rutile TiO2 with 1 Ca for Ti and 1 O vacancy in 16 formula units, lowest arrangement found, stress-free, space group Fmm2, the ideal rutile cell's axes a ≤ b, single domain at 0 K and fixed strain | r²SCAN+rVV10 with PBEsol's Born charges and ε∞ (remark: this method missed its lab check; the rutile cell can't hold a distortion that may lower it; undoped rutile TiO2 comes out much too soft) | lowest principal value of the static dielectric constant κ 31.9 | intermediate principal static dielectric constant 162 | maximum principal static relative permittivity 190
rutile TiO2 with 3 Ga substituting for Ti and 1 Ga interstitial per 12 formula units, lowest-energy configuration found, relaxed to zero stress, space group P1, ideal rutile axes with a ≤ b, single domain at 0 K and constant strain | r²SCAN+rVV10 with PBEsol's Born charges and ε∞ (remark: this method missed its lab check; the rutile cell can't hold a distortion that may lower it; undoped rutile TiO2 comes out much too soft) | lowest principal value of the static dielectric constant κ 48.9 | intermediate principal static dielectric constant 58.4 | maximum principal static relative permittivity 86.4
rutile-phase TiO2 containing 2 Y in place of Ti and 1 vacant O site per 8 formula units, most stable configuration found, (110)-oriented film, 0% in-plane biaxial strain, Imm2 symmetry, axes of the ideal rutile cell (a ≤ b), monodomain at 0 K and fixed strain | LDA (remark: the same calculation in r2SCAN+rVV10 missed its lab check; for one orientation of the dopants; undoped rutile TiO2 comes out much too soft) | lowest principal value of the static dielectric constant κ 13.9 | intermediate principal static dielectric constant 39.6 | maximum principal static relative permittivity 43.8
rutile TiO2 with 2 Sc for Ti and 2 Cl for O in 8 formula units, lowest arrangement found, stress-free, space group Imma, the ideal rutile cell's axes a ≤ b, single domain at 0 K and fixed strain | LDA (remark: the same calculation in r2SCAN+rVV10 missed its lab check; functionals disagree over twofold along one direction; undoped rutile TiO2 comes out much too soft) | lowest principal value of the static dielectric constant κ 45.1 | intermediate principal static dielectric constant 45.8 | maximum principal static relative permittivity 141